DFT results

compound & space group & case & functional & remark & result \\
\hline
MoNi$_3$ & #123 & - & OFR2 & doubtful & net magnetic moment 0.20 μB per atom \\
La$_2$CoPdGe$_4$Si$_2$ & #99 & 1/1 superlattice & SCAN & - & density of states within about 0.4 eV of the Fermi level 0.329 states/eV per atom \\
In4SbAs2P & Pm & 2 + 2 superlattice & DFT (PBEsol) & - & volume 29.0 Å³ per atom \\
Po$_3$Bi$_2$ & - & nanosheet, bilayer, one layer rotated by 180°, Po directly above Po & TM & - & ionization potential 4.63 eV \\
LaScZr2P4 & P21/m & 2 + 2 superlattice & DFT-LDA & - & density of states within about 0.4 eV of the Fermi level 0.365 states/eV per atom \\
ZrTiSe$_2$S$_2$ & #11 & 2/2 superlattice & rVV10 & - & formation energy -1.37 eV per atom \\
RhNi$_3$ & #139 & - & RPA@PBEsol & doubtful: it includes the strain energy of another functional's geometry & formation energy 0.01 eV per atom \\
La2Lu2Ge2O & I4/mmm & - & DFT (PBEsol) & - & formation energy -1.47 eV per atom \\
LaPtGe$_2$ & #63 & - & r2SCAN meta-GGA & - & calculated band gap 0.00 eV \\
Mo$_2$CoNi & #25 & - & PET-OMat-S (machine-learned potential) & - & shear modulus (Hill average) 47.19 GPa; Young's modulus (Hill average) 132.9 GPa; Poisson's ratio (Hill average) 0.408; longitudinal speed of sound in a polycrystal 5.529 km/s; transverse speed of sound in a polycrystal 2.184 km/s; elastic Debye temperature 313.5 K \\
TaTi & #47 & 1/1 superlattice & SCAN & - & calculated band gap 0.00 eV \\
Sc$_3$TiNiPt & #51 & 2/2 superlattice & WC & - & density of states within about 0.4 eV of the Fermi level 0.958 states/eV per atom \\
InAl$_2$NAs$_2$ & #156 & - & PET-MAD-S 1.6 (machine-learned potential) & - & shear modulus (Hill average) 41.81 GPa; Young's modulus (Hill average) 107.2 GPa; elastic constant C11 146.9 GPa; elastic constant C12 50.07 GPa; elastic constant C13 43.71 GPa; elastic constant C33 168.9 GPa \\
Ca$_2$MgH$_6$ & #164 & - & DFT-LDA & - & formation energy -0.58 eV per atom \\
Rh$_2$Cu$_3$Ni$_3$ & #47 & 1/1 superlattice & PET-OMat-S (machine-learned potential) & - & volume 12.1 Å³ per atom \\
NbVC$_2$ & #59 & 2/2 superlattice & HSE06 hybrid DFT & - & formation energy -0.57 eV per atom \\